Simulation summary

formula  space group  case  functional  outer atoms move out from slab middle (Ca) [Å]  outer atoms move out from slab middle (Si) [Å]
calcium magnesium silicide  Pnma  (101) facet, top layer CaSi, then Ca  r2SCAN  0.09  -0.12